Calculated properties

| Formula | Space group | System | lab value | Method | Result |
|---|---|---|---|---|---|
| Cu₂Ti₃TeP₆O₂₄ | R3 | +1.5% equibiaxial strain in (0001) | - | PBE0+D3(BJ) | calculated minimum vertical band gap 2.975 eV |
| Ge₃C | P4̄m2 | +1% [100] uniaxial strain | - | GFN1-xTB (tight binding) | density of electronic states g(E) within roughly 0.2 eV on either side of the Fermi level 0.066 states/eV per atom; E(ε) − E(0) 0.712 meV atom⁻¹; uniaxial stress σ (positive in tension) 1.234 GPa |
| Pb₂ZrSnO₆ | Fm3̄m | - | - | PBE | enthalpy of formation -1.93 eV per atom |
| rhombohedral SbI3 | R-3 | - | a = 7.466 Å (BiI3 type), density = 4.85 g/cm³ | PBE+D3(BJ) | length of lattice vector a 7.387 Å; c-axis lattice parameter 20.47 Å; theoretical density 5.175 g/cm³; nearest-neighbor distance averaged over all atoms 3.017 Å; shortest I–X distance (X in the first shell) 3.017 Å; first-shell I bond distance (max.) 3.049 Å |